Computed values

Al(CH3CH(CH2)CH3)2F adsorbed on Al-terminated Al3Ti(110) | detailed balance with unit sticking on r2SCAN+rVV10//rev-vdW-DF2 (remark: the same calculation in rev-vdW-DF2 missed its lab check on binding energies; some starts fell apart, so it may be short-lived) | log10 of the thermal desorption rate constant k_des in s⁻¹ at 200 °C 0.3 | log10 of the thermal desorption rate constant k_des in s⁻¹ at 300 °C 3.5 | log10 of the thermal desorption rate constant k_des in s⁻¹ at 400 °C 5.8
RuF₅ on the (0001) surface of ruthenium | detailed balance with unit sticking on r2SCAN+rVV10//rev-vdW-DF2 (remark: the same calculation in rev-vdW-DF2 missed its lab check on binding energies) | log10 of the thermal desorption rate constant k_des in s⁻¹ at 200 °C -33.4 | log10 of the thermal desorption rate constant k_des in s⁻¹ at 300 °C -24.4 | log10 of the thermal desorption rate constant k_des in s⁻¹ at 400 °C -18.1